Crystal & Space group & Case & Functional & Remark & Result \\
\hline
Zn3S2Se & R3m & - & PBE0 & - & calculated band-gap energy 3.4 eV \\
IrPtSi2 & Pmc2_1 & - & r2SCAN meta-GGA & - & ΔHf -0.8 eV/atom \\
Ba6SrCa2Zn3 & Cmm2 & +3% (001) biaxial strain & PET-MAD-S 1.6 (machine-learned potential) & - & lowest ω_opt(Γ) (< 0 if imaginary) 37.96 cm⁻¹ \\
VTiWSi6 & P2 & - & PET-OMAD-S (machine-learned potential) & - & G_Hill 128.4 GPa; Hill-averaged Young's modulus 309.4 GPa; Poisson's ratio (Hill) 0.205; polycrystalline longitudinal sound velocity 7.393 km/s; polycrystalline transverse sound velocity 4.505 km/s; θD^el 627.6 K \\
Au4SnSiBi4 & Pm & -0.75% (001) biaxial strain & r2SCAN meta-GGA & - & DOS near EF (about ±0.2 eV) 0.360 states/eV per atom; E_strained − E_unstrained 0.607 meV/atom; average of the two in-plane principal stresses (tension taken as positive) -0.506 GPa \\
IrAg2Cu3 & P2/m & - & vdW-DF2 & without LO-TO splitting & top zone-centre optical mode 204 cm⁻¹ \\
TiTa2V3N6 & P3m1 & - & r2SCAN meta-GGA & - & DOS near EF (about ±0.4 eV) 0.323 states/eV per atom \\
CaMg2CdO4 & Cmmm & -1.5% (001) biaxial strain & r2SCAN+D3(BJ)-ATM & without LO-TO splitting & top zone-centre optical mode 608 cm⁻¹ \\
RbLi2SbBr6 & R-3 & +1.6% biaxial strain in the (0001) plane, other dimensions held & MS2 & - & E_strained − E_unstrained 1.901 meV/atom; average of the two in-plane principal stresses (tension taken as positive) 0.566 GPa \\
Na2LaBiSe4 & P2/m & - & r2SCAN meta-GGA & doubtful & conduction-band effective mass 0.33 m_e \\
Pt2Ge2TeS & P2_1 & at 10 GPa & PET-OMAD-S (machine-learned potential) & - & volume per atom 18 Å³ per atom \\
TaPd & P4/mmm & - & r2SCAN meta-GGA & - & DOS near EF (about ±0.2 eV) 0.722 states/eV per atom; ⟨vF⟩ 5.338 10⁵ m/s \\
NbSi2C3 & P6_3mc & - & DFT (PBEsol) & - & DOS near EF (about ±0.4 eV) 0.330 states/eV per atom; G_Hill 91.05 GPa; Hill-averaged Young's modulus 238.4 GPa; elastic stiffness coefficient c11 394.0 GPa; elastic stiffness coefficient c12 118.4 GPa; elastic stiffness coefficient c13 99.05 GPa \\
CsRbThGeS4 & P2/m & - & r2SCAN meta-GGA & - & conduction-band effective mass 0.73 m_e \\
Nb3Mo3Ge2Si & P-62m & - & HSE06 hybrid DFT & - & DOS near EF (about ±0.2 eV) 0.255 states/eV per atom \\
hexagonal-diamond germanium & P6_3/mmc & - & r2SCAN meta-GGA & doubtful: the gap is so narrow that the bands may be crossed or inverted & calculated band-gap energy 0.1 eV \\
half-Heusler lanthanum platinum bismuthide & F-43m & - & r2SCAN meta-GGA & - & compression modulus 85 GPa \\
Ge3Si & R3m & (0001) in-plane biaxial strain of +2%, no out-of-plane cell relaxation & evGW0@r2SCAN & - & calculated lowest direct bandgap 0.752 eV \\
In3AlNP3 & Cm & - & GFN1-xTB (tight binding) & without LO-TO splitting & top zone-centre optical mode 394 cm⁻¹ \\
BaCdTe2 & I-4m2 & - & SevenNet-l3i5 (machine-learned potential) & - & G_Hill 10.24 GPa; Hill-averaged Young's modulus 27.62 GPa; elastic stiffness coefficient c11 55.06 GPa; elastic stiffness coefficient c12 12.47 GPa; elastic stiffness coefficient c13 20.57 GPa; elastic stiffness coefficient c33 58.45 GPa \\
Ta3Mn3Ir3Al2Tl & Imm2 & -1.5% (001) biaxial strain & r2SCAN+rVV10+SOC & - & calculated band-gap energy 0.3 eV \\
TaNi5 & F-43m & - & SevenNet-0 (machine-learned potential) & without LO-TO splitting & top zone-centre optical mode 433 cm⁻¹ \\
Sc3Al2GaN6 & P3m1 & - & vdW-DF2 & - & calculated band-gap energy 2.8 eV \\
Y2AuPd & Fm-3m & - & PET-MAD-S 1.6 (machine-learned potential) & - & polycrystalline longitudinal sound velocity 3.692 km/s; polycrystalline transverse sound velocity 1.827 km/s; θD^el 216.9 K \\
Cs3NaMoWO8 & P3m1 & -1% (0001) biaxial strain & DFT (PBEsol) & - & E_strained − E_unstrained 0.797 meV/atom; average of the two in-plane principal stresses (tension taken as positive) -0.645 GPa \\
In3Ga3PAs5 & Pmm2 & - & DFT-LDA & doubtful: it includes the strain energy of another functional's geometry & ΔHf -0.2 eV/atom \\
Ti3InC & Cmmm & - & r2SCAN meta-GGA & - & ΔHf -0.6 eV/atom \\
GaAl4P4N & P1 & - & DFT (PBEsol) & - & mean high-frequency relative permittivity 8.829; directionally averaged long-wavelength refractive index 2.971 \\
TiNbSi & I4mm & - & RPA@r2SCAN & - & ΔHf -0.4 eV/atom \\
Nb3ReS8 & R3m & - & vdW-DF3-opt2 & - & volume per atom 18 Å³ per atom \\
HfZr4WN6 & P3m1 & - & r2SCAN-L & - & calculated band-gap energy 0.0 eV \\
ZnH2CdO2Cl2 & P3m1 & - & DFT-LDA & - & mean high-frequency relative permittivity 3.705; directionally averaged long-wavelength refractive index 1.925; extraordinary minus ordinary refractive index -0.111; lowest ω_opt(Γ) (< 0 if imaginary) 31.70 cm⁻¹ \\